Crystal	Symmetry	Theory	Remark	Energy of mixing from LaGaO3 and LaAlO3 in the R-3c structure [meV/atom]
rhombohedral AlGaLa₂O₆	No. 148	rSCAN	doubtful: it includes the strain energy of another functional's geometry	3.959